{"formula": "α-Al2O3 (0001) (hydroxylated, bridging OH: 15.3 nm⁻²)", "case": "surface Al atom (bonded to 5 O, and to F of the adsorbate; 0.9 Å below the adsorbate-free surface's top heavy atom) beside reacted PF5 (split into F4HOP (with OH from the slab, with no bond to the surface) and F (on Al)), areal coverage of 0.73 per square nanometer", "xc": "HSE06 ΔSCF on r²SCAN+rVV10 geometries", "remark": "its lab check passed, but had no case like this; other products may be lower", "Al 2p3/2 chemical shift referenced to the substrate's own Al 2p3/2 line [eV]": 0.15}